According to r2SCAN+SOC, a sheet of TiSnSe4 has a density of states within about 0.2 eV of the Fermi energy of 0.176 states/eV per atom.

At the PBEsol level, a 2D form of Mo2 S1 Se3 (under an in-plane biaxial strain of +0.8%) shows an effective mass of electrons of 0.52 m0.

According to PBEsol, a 2D form of Br1 P1 Pb1 Sr1 (same cell size and shape as SrPbPI) has an average nearest-neighbour interatomic distance of 2.898 Å, a distance between the outermost atomic planes of 4.945 Å and a ⟨d_NN⟩ (Br site, 3-fold coordination) of 2.986 Å.

At the PBE level, C1 Cl2 P2 Sr2 in C2/m (-3% isotropic strain within the (001) plane) shows a m_h* (harmonic average over directions) of 0.895 m0, a total energy per atom referenced to zero strain of 5.161 meV/atom and a ⟨σ_∥⟩ (tension positive) of -0.982 GPa.

At the SevenNet-0 (machine-learned potential) level, Pd2 Pt1 in I4/mmm (uniaxially strained by -2% along [100]) shows a total energy per atom referenced to zero strain of 3.422 meV/atom and a uniaxial stress (tension positive) of -3.718 GPa.

According to PBE, cubic perovskite SrNbO3 in Pm-3m (uniaxially strained by -0.5% along [110]) has a density of 5.668 g/cm³, an average nearest-neighbour interatomic distance of 2.196 Å, a min. Sr–1NN distance of 2.859 Å, a distance from Sr to its farthest first-shell neighbor of 2.880 Å and an average transverse strain of 0.169 %.

At the rigid-ion Morse (force field) level, Mg2 O6 Si1 Ti1 in R3 (uniaxially strained by +2% along [0001]) shows a frequency of the lowest Γ-point optical mode (negative values denote imaginary frequencies) of 188.3 1/cm.

According to PBEsol, Cd1 Mg3 O4 in Cm (under 2 GPa pressure) has a distance from Cd to its farthest first-shell neighbor of 2.264 Å and a ΔV/V of -1.528 %.

According to PBE, PtNiSi in P63/mmc (at 10 GPa) has a D(E_F) of 0.512 states/eV per atom.

According to LDA, Cd1 Ga1 Os2 Zn4 in R-3m (under 8 GPa pressure) has a calculated E_g of 0.00 eV.

According to GW (G0W0 from PBE), TiSiO4 in Cmmm has a calculated E_g of 2.87 eV.

At the LDA level, beta-MgCl2 in P-3m1 (+1.5% (0001) biaxial strain, out-of-plane dimension fixed) shows an effective mass of electrons of 0.35 m0.

At the PET-OMAD-S (machine-learned potential) level, Cd1 Se2 Zn1 in P3m1 shows an atomic volume of 25.2 Å³ per atom.

According to EAM (force field), CuFe in P-6m2 (-1% biaxial strain in the (10-10) plane) has an atomic volume of 11.8 Å³ per atom.

According to PBE+D3(BJ), 2H-WSe2 in P63/mmc (+2.4% biaxial strain in the (0001) plane, other dimensions held) (remark: doubtful) has a static dielectric constant of 13.3. In experiments on unstrained WSe2 (P63/mmc), the static permittivity is 9 (along c).

According to PBEsol, Ge in I4/mmm (initial structure: I4/mmm) has a density of states within about 0.4 eV of the Fermi energy of 0.447 states/eV per atom and an energy difference ΔE relative to the diamond-type (A4) structure of 249.5 meV/atom.